Simulation summary

Calculations on a Ca-on-Al antisite (Ca_{Al}) in Al14Ca11O32 in C2 (site 4c at 0.02 0.13 0.29, in the growth that favours it most) with r2SCAN with HSE06 band edges (remark: further charges may be stable) yield a midgap formation energy of 2.79 eV.
Calculations on a N substitutional on S (N_{S}) in ordered Cu2Cd0.5Zn0.5SnS4 in P-42m (site 4n at 0.26 0.26 0.63, in the growth that favours it most) with r2SCAN with HSE06 band edges yield a midgap formation energy of 2.75 eV.
With r2SCAN+rVV10 with HSE06 band edges, we obtain for a Zn-site vacancy (V_{Zn}) in ordered RbZnAs0.5P0.5 in P-6m2 (site 1f at 2/3 1/3 0.5, in the growth that favours it most) (remark: further charges may be stable) a midgap formation energy of 1.35 eV.
With r2SCAN with HSE06 band edges, we obtain for a C substitutional on P (C_{P}) in ordered BeSiAs0.5P1.5 in C2 (site 2b at 0 0.23 0.5, in the growth that favours it most) a midgap formation energy of 1.55 eV.